DFT results

DFT-HSE06 predicts that IrCo2Ni2Al5 (P4mm, #99) (remark: doubtful: it includes the strain energy of another functional's geometry) has a heat of formation of -0.75 eV/atom.

r2SCAN+rVV10+SOC predicts that Ba2PtCuSb2 (P-6m2) (remark: doubtful) has a near-Fermi-level density of states (DOS, window half-width ≈ 0.4 eV) of 0.359 states/eV per atom.

DFT (LDA) gives a neutral aluminum vacancy in Zn7Al (Fm-3m, #225) (aluminum-rich, 32 atoms/cell) (remark: doubtful: it includes the strain energy of another functional's geometry) a ΔE_f of 0.79 eV.

DFT-HSE06 gives AcZnAsO (P4/nmm, #129) a calculated band gap of 1.18 eV.

MACE-MPA-0 (machine-learned potential) gives a rubidium substitutional on cesium in CsGdS2 (R-3m, #166) (1 out of 7) a substitution energy of -0.02 eV.

r2SCAN+SOC predicts that Ba4CuPt7 (C222_1, #20) (intermediate pair configuration) has a near-Fermi-level density of states (DOS, window half-width ≈ 0.4 eV) of 0.441 states/eV per atom.

PET-OMAD-S (machine-learned potential) gives Cd2Hg2Zn4SeS7 (Pm) an isotropic aggregate V_S of 2.015 km s⁻¹ and a Debye temperature (elastic) of 239.1 K.

PET-MAD-S 1.6 (machine-learned potential) gives a BaCaAu2(110) slab (Fm-3m, #225) (8.0-Å-thick slab) a surface energy per unit area of 0.54 J/m2.

PET-OMat-S+D3(BJ) (machine-learned potential) predicts that Sc2I3 (C2/m, #12) has a bulk elastic modulus of 19 GPa.

DFT-r2SCAN gives a neutral W-on-Co antisite in W2Ru3Co3 (P-6m2) (24-atom cell) a near-Fermi-level density of states (DOS, window half-width ≈ 0.4 eV) of 0.836 states/eV per atom.

DFT-HSE06 predicts that a Cs2HgSnTe4(100) slab (I-42m, #121) (13.5-Å-thick slab) has an ionisation energy of 5.56 eV.

DFT-r2SCAN predicts that a Na4TlI5(010) slab (Immm, #71) (9.9-Å-thick slab) has a calculated band gap of 3.64 eV.

DFT-PBEsol predicts that Zr3CP (Cmcm, #63) has a near-Fermi-level density of states (DOS, window half-width ≈ 0.4 eV) of 0.462 states/eV per atom.

DFT-r2SCAN gives Ba2Pd6CuP (R-3m, #166) a volume of 20.6 Å³/atom.

DFT-PBEsol gives neutral antisite platinum on the selenium sublattice (site 1 of 2) in a sheet of Pt2SSe3 (24-atom cell, μ_i = μ_i(pure element)) a ΔE_f of 2.32 eV.

DFT-r2SCAN gives a 2D slab of WSSe a CBM depth below vacuum of 3.85 eV.

HSE06+D3 gives a 2D slab of Hf2SSe3 (Pmn2_1, #31) (2L) (remark: doubtful) an ionisation energy of 6.14 eV.

vdW-DF2 gives Pd substituting for Ag in AgAl4 (I4/mmm) (1 in 5) (remark: doubtful) a near-Fermi-level density of states (DOS, window half-width ≈ 0.4 eV) of 0.359 states/eV per atom.

DFT-HSE06 gives Sc4Zn6SiGe (Fmm2, #42) (remark: doubtful: the cell and its end members may not have kept one structure) an energy relative to the composition-weighted average of Sc2Zn3Si and Sc2Zn3Ge in their Fmmm forms of 0.057 meV/atom.

DFT-PBEsol gives a VNiSi(010) slab (Pnma, #62) (7.0-Å-thick slab) a surface energy per unit area of 2.93 J/m2.

DFT-HSE06 gives Ag3Zn3In (P63/m) a near-Fermi-level density of states (DOS, window half-width ≈ 0.4 eV) of 0.214 states/eV per atom.

DFT (LDA) gives Ge2SSe (Pmn2_1, #31) (remark: doubtful: it includes the strain energy of another functional's geometry) a heat of formation of -0.28 eV/atom.

DFT-r2SCAN gives Ti2Pd2Au2InAl (P-4m2, #115) a near-Fermi-level density of states (DOS, window half-width ≈ 0.4 eV) of 0.550 states/eV per atom.

DFT-r2SCAN predicts that an aluminum substitutional on zinc (site 2 of 2) in PtCu3Zn4 (Pmma, #51) (1 out of 16) has a cell parameter a of 8.573 Å, a b-axis length of 5.469 Å, a cell length c of 4.440 Å, a ⟨d_NN⟩ (dopant site, 12-fold coordination) of 2.647 Å and a volume change per atom of 0.189 %.

r2SCAN-L predicts that a sulfur substitutional on boron in CrB-type nickel monoboride (1 out of 12) has a near-Fermi-level density of states (DOS, window half-width ≈ 0.4 eV) of 0.404 states/eV per atom.

r2SCAN+rVV10 predicts that a 2D slab of CaSb2O4 (C2/m, #12) (1 monolayer) has an ionisation energy of 5.33 eV.

DFT-r2SCAN gives FeCoSi (Pnma, #62) a near-Fermi-level density of states (DOS, window half-width ≈ 0.4 eV) of 0.633 states/eV per atom, a spin polarisation in the vicinity of the Fermi level of -42.81 % and a highest spin magnetic moment among all atomic sites of 2.603 Bohr magnetons.

HSE06+D3(BJ) gives a 2D slab of Bi2Sb2S3Se3 (Pmc2_1, #26) (2L) (remark: doubtful) a CBM depth below vacuum of 4.28 eV.

DFT-PBEsol predicts that CaAuSb (P6_3mc, #186) has a near-Fermi-level density of states (DOS, window half-width ≈ 0.2 eV) of 0.065 states/eV per atom.

PET-MAD-S 1.6 (machine-learned potential) predicts that Ag2HgSiSe4 (I-42m, #121) has a volume of 25.9 Å³/atom.

DFT-HSE06 predicts that rhombohedral KNbO3 (R3m) has a cell parameter a of 5.666 Å and a cell length c of 6.972 Å.

r2SCAN+D3(BJ) gives Ga substituting for Hg (site 2 of 2) in Cd4Hg2Se5Te (P3m1) (1 in 6) (remark: doubtful: the moment doesn't fit the electron count, so bands are partly filled on this k-mesh) a calculated electronic gap between occupied and empty levels of 0.000 eV.